{"formula": "short-circuited TiN(111)/Pca2_1-Hf0.5Zr0.5O2(001)/TiN(111) heterostructure with each electrode terminated by its Ti plane", "case": "8 cation planes thick, ordered alloy, rock-salt TiN strained to fit the film, abrupt single-domain model, polarization counted from cubic fluorite, polarized from bottom to top, with one O vacancy between cation planes 6 and 7 from the bottom, on a site that is threefold in the bulk, one per 79 Å², neutral cell", "xc": "RPBE on r2SCAN+rVV10 geometries", "remark": "not checked against measurements; the film became distorted at an interface", "uncorrected E_vac relative to O2 at 0 K [eV]": 5.34}
{"formula": "shorted metal-ferroelectric-metal structure of Pca2_1 Hf0.5Zr0.5O2(111) with Ru(0001) as top and bottom electrodes", "case": "6 cation planes thick, ordered alloy, hcp Ru strained to fit the film, abrupt single-domain model, polarization counted from cubic fluorite, polarized from bottom to top, with one O vacancy in the outermost layer at the bottom interface, one per 45 Å², neutral cell", "xc": "RPBE on r2SCAN+rVV10 geometries", "remark": "not checked against measurements", "uncorrected E_vac relative to O2 at 0 K [eV]": 3.14}